First-principles data

Ta6 supported on trimethylsilylated α-cristobalite SiO₂(101) with OSiMe3 and OH surface densities of 2.4 and 2.4 nm⁻², respectively by r2SCAN+rVV10 (remark: this method missed its lab check; reactions weren't searched for, so a lower one may exist) -> energy of the configuration with broken surface bonds relative to the lowest-energy intact one -5.91 eV